At the LAK level, Al7As4Sb3 (R3, no. 146) ([0001] axis strained by +2.4%, remaining dimensions unchanged) shows a m_h* (harmonic average over directions) of 0.261 m_e.
According to rVV10, ordered ZrS0.2Se1.8 (P3m1, no. 156) (remark: doubtful: the gap is so narrow that the bands may be inverted) has a m_h* (harmonic average over directions) of 0.473 m_e.
According to r2SCAN meta-GGA, double perovskite Ba2YSbO6 (Fm-3m) (+6.75% shear strain between [110] and [001]) (remark: doubtful) has a m_h* (harmonic average over directions) of 1.461 m_e.
According to DFT (PBEsol), Ba2HfGeO6 (P4/mmm, no. 123) (remark: doubtful) has a m_h* (harmonic average over directions) of 1.117 m_e.
At the DFT (PBEsol) level, K4AuI2Cl (P-1, no. 2) (remark: doubtful) shows a m_h* (harmonic average over directions) of 1.886 m_e.
At the DFT-LDA level, Mg7SnO8 (R-3m, no. 166) shows a m_h* (harmonic average over directions) of 1.416 m_e.
According to DFT (PBEsol), RbKNaAs (P63mc) (remark: doubtful: the gap is so narrow that the bands may be inverted) has a m_h* (harmonic average over directions) of 0.820 m_e.
At the r2SCAN meta-GGA level, Ca5P8 (C2/m, no. 12) ((001) biaxial strain, ε = +1%) shows a m_h* (harmonic average over directions) of 0.694 m_e, a strain energy per atom of 1.646 meV per atom and a mean in-plane stress (negative in compression) of 1.221 GPa.
According to LDA+SOC, B3 beryllium telluride (+1.6% equibiaxial strain in (111), other strain components zero) has a m_h* (harmonic average over directions) of 0.262 m_e.
According to rev-vdW-DF2, AsSeBr (P3m1, no. 156) has a m_h* (harmonic average over directions) of 0.673 m_e, an isotropic shear modulus μ (Hill approximation) of 16.99 GPa, a VRH Young's modulus of 42.64 GPa, an elastic modulus C11 of 80.16 GPa and an elastic modulus C12 of 23.28 GPa.
At the r2SCAN meta-GGA level, Al2Ga2STe5 (Cm, no. 8) shows a m_h* (harmonic average over directions) of 0.625 m_e.
At the DFT (PBEsol) level, Al2Ga2SnO8 (C2/m, no. 12) (remark: doubtful) shows a m_h* (harmonic average over directions) of 3.253 m_e.